Compound & Case & Functional & Nearest-neighbour Y–B distance [Å] & Deformation energy of the sheet [eV] \\
\hline
one Y atom on free-standing single-layer h-BN with a one-ring hole of six atoms, mono-H-terminated at its 6 rim atoms & at the energy maximum along the penetration reaction coordinate & r²SCAN+rVV10 & 2.63 & 1.95 \\